Computed values

| Crystal | Space group | Functional | ΔHf [eV/atom] |
|---|---|---|---|
| CdZn3S4 | P3m1 | DFT (r2SCAN) | -0.9 |